Simulation summary

Fe3TaSe5 (Pm)
functional: r2SCAN+rVV10
mass density: 6.28 g cm⁻³
energy relative to competing phases: 41 meV per atom
cohesive energy Ec: 4.60 eV per atom
total DOS at the Fermi energy: 0.22 per eV per atom